{"formula": "monoclinic Y2MoO6(010)/rhombohedral MoS2(0001) junction", "xc": "r2SCAN+rVV10 with HSE06 band edges", "valence band offset ΔE_v (positive if lower in MoS2) [eV]": -1.99, "conduction band offset ΔE_c (positive if lower in MoS2) [eV]": -0.0733}
{"formula": "R-3m YOF(0001) on R-3m Ba3V2O8(0001)", "xc": "r2SCAN+rVV10 with HSE06 band edges", "valence band offset ΔE_v (positive if lower in Ba3V2O8) [eV]": -1.75, "conduction band offset ΔE_c (positive if lower in Ba3V2O8) [eV]": -0.428}
{"formula": "tetragonal CdZnTe2(100) [zincblende (110)]/orthorhombic LaGaO3(001) junction", "xc": "r2SCAN+rVV10 with HSE06 band edges", "valence band offset ΔE_v (positive if lower in LaGaO3) [eV]": 2.81, "conduction band offset ΔE_c (positive if lower in LaGaO3) [eV]": -1.17}
{"formula": "sulvanite-type Cu3VSe4(100)/tetragonal HfO2(001) junction", "xc": "r2SCAN+rVV10 with HSE06 band edges", "valence band offset ΔE_v (positive if lower in HfO2) [eV]": 4.48, "conduction band offset ΔE_c (positive if lower in HfO2) [eV]": -0.129}
{"formula": "cubic Si(110)/orthorhombic LaGaO3(100) junction, fit 2", "xc": "r2SCAN+rVV10 with HSE06 band edges", "valence band offset ΔE_v (positive if lower in LaGaO3) [eV]": 4.24, "conduction band offset ΔE_c (positive if lower in LaGaO3) [eV]": -0.153}
{"formula": "cubic SrTiO3(100)/defect chalcopyrite ZnAl2Se4(100) junction", "xc": "r2SCAN+rVV10 with HSE06 band edges", "valence band offset ΔE_v (positive if lower in ZnAl2Se4) [eV]": 2.23, "conduction band offset ΔE_c (positive if lower in ZnAl2Se4) [eV]": 2.34}
{"formula": "cubic RuSi(100)/cubic InSb(100) junction, fit 2", "xc": "r2SCAN+rVV10 with HSE06 band edges", "valence band offset ΔE_v (positive if lower in InSb) [eV]": -0.0835, "conduction band offset ΔE_c (positive if lower in InSb) [eV]": 0.524}
{"formula": "P2/c LuTaO4(11-1) on Pnma CuSbS2(001)", "xc": "r2SCAN+rVV10 with HSE06 band edges", "valence band offset ΔE_v (positive if lower in CuSbS2) [eV]": -3.08, "conduction band offset ΔE_c (positive if lower in CuSbS2) [eV]": 0.987}
{"formula": "tetragonal LaOF(100)/rhombohedral RbLaO2(10-14) junction", "xc": "r2SCAN+rVV10 with HSE06 band edges", "valence band offset ΔE_v (positive if lower in RbLaO2) [eV]": -0.488, "conduction band offset ΔE_c (positive if lower in RbLaO2) [eV]": 1.16}
{"formula": "hexagonal MgTe(10-10)/monoclinic Nb2O5(111) junction", "xc": "r2SCAN+rVV10 with HSE06 band edges", "valence band offset ΔE_v (positive if lower in Nb2O5) [eV]": 3.05, "conduction band offset ΔE_c (positive if lower in Nb2O5) [eV]": 2.06}
{"formula": "Fm-3m LiI(100) on P42/mnm SnO2(100), fit 3", "xc": "r2SCAN+rVV10 with HSE06 band edges", "valence band offset ΔE_v (positive if lower in SnO2) [eV]": 2.45, "conduction band offset ΔE_c (positive if lower in SnO2) [eV]": 4.56}
{"formula": "Cmcm BaZnOS(010) on Pm-3m BaSnO3(100), fit 3", "xc": "r2SCAN+rVV10 with HSE06 band edges", "valence band offset ΔE_v (positive if lower in BaSnO3) [eV]": 0.876, "conduction band offset ΔE_c (positive if lower in BaSnO3) [eV]": 1.67}
{"formula": "α-NdB3O6(10-1)/trigonal CaZn2As2(10-11) junction", "xc": "r2SCAN+rVV10 with HSE06 band edges", "remark": "4f levels left out", "valence band offset ΔE_v (positive if lower in CaZn2As2) [eV]": -4.18, "conduction band offset ΔE_c (positive if lower in CaZn2As2) [eV]": 2.05}
{"formula": "cubic Lu2Ti2O7(100)/rhombohedral Al2O3(01-12) junction", "xc": "r2SCAN+rVV10 with HSE06 band edges", "valence band offset ΔE_v (positive if lower in Al2O3) [eV]": -0.579, "conduction band offset ΔE_c (positive if lower in Al2O3) [eV]": -4.50}
{"formula": "cubic ScPtSb(100)/sodalite-type Ca4Al6O13(100) junction", "xc": "r2SCAN+rVV10 with HSE06 band edges", "valence band offset ΔE_v (positive if lower in Ca4Al6O13) [eV]": 4.82, "conduction band offset ΔE_c (positive if lower in Ca4Al6O13) [eV]": -0.00299}
{"formula": "cubic NaCl(100)/monoclinic Bi2O3(10-1) junction", "xc": "r2SCAN+rVV10 with HSE06 band edges", "valence band offset ΔE_v (positive if lower in Bi2O3) [eV]": -2.21, "conduction band offset ΔE_c (positive if lower in Bi2O3) [eV]": 1.42}
{"formula": "cubic NaCl(100)/cubic InSb(110) junction", "xc": "r2SCAN+rVV10 with HSE06 band edges", "valence band offset ΔE_v (positive if lower in InSb) [eV]": -3.00, "conduction band offset ΔE_c (positive if lower in InSb) [eV]": 3.59}
{"formula": "X1-La2SiO5(10-1)/orthorhombic Sr3GeO(100) junction", "xc": "r2SCAN+rVV10 with HSE06 band edges", "valence band offset ΔE_v (positive if lower in Sr3GeO) [eV]": -4.83, "conduction band offset ΔE_c (positive if lower in Sr3GeO) [eV]": 0.751}
{"formula": "cubic YNiBi(100)/tetragonal Cu2CdSiTe4(001) junction", "xc": "r2SCAN+rVV10 with HSE06 band edges", "valence band offset ΔE_v (positive if lower in Cu2CdSiTe4) [eV]": 0.993, "conduction band offset ΔE_c (positive if lower in Cu2CdSiTe4) [eV]": 0.0726}
{"formula": "rhombohedral Sb2Te3(0001)/tetragonal HfO2(101) junction", "xc": "r2SCAN+rVV10 with HSE06 band edges", "valence band offset ΔE_v (positive if lower in HfO2) [eV]": 3.44, "conduction band offset ΔE_c (positive if lower in HfO2) [eV]": -2.65}
{"formula": "zircon-type HfSiO4(101)/orthorhombic NaAlF4(010) junction", "xc": "r2SCAN+rVV10 with HSE06 band edges", "valence band offset ΔE_v (positive if lower in NaAlF4) [eV]": 3.12, "conduction band offset ΔE_c (positive if lower in NaAlF4) [eV]": 1.12}
{"formula": "P31c Si3N4(10-10) on P-4m2 AlGaAs2(112) [zincblende (110)]", "xc": "r2SCAN+rVV10 with HSE06 band edges", "valence band offset ΔE_v (positive if lower in AlGaAs2) [eV]": -2.30, "conduction band offset ΔE_c (positive if lower in AlGaAs2) [eV]": 2.09}
{"formula": "trigonal BaZnO2(10-10)/tetragonal NbO2(100) junction", "xc": "r2SCAN+rVV10 with HSE06 band edges", "valence band offset ΔE_v (positive if lower in NbO2) [eV]": -2.33, "conduction band offset ΔE_c (positive if lower in NbO2) [eV]": 0.129}
{"formula": "cubic BaF2(110)/cubic LuNiSb(110) junction, fit 2", "xc": "r2SCAN+rVV10 with HSE06 band edges", "valence band offset ΔE_v (positive if lower in LuNiSb) [eV]": -6.74, "conduction band offset ΔE_c (positive if lower in LuNiSb) [eV]": 1.75}